DFT results

formula	space group	functional	result
(3-1-21) rhombohedral Ni3 Rh1 Te8 surface	R-3, rhombohedral	DFT-r2SCAN	surface energy γ 0.38 J/m^2
Bi2SbAsO8	P-1	DFT-HSE06	theoretical direct band gap 4.19 eV; theoretical band gap including spin-orbit coupling 3.89 eV; density ρ 8.44 g/cm3; decomposition energy (negative if stable) 89 meV/atom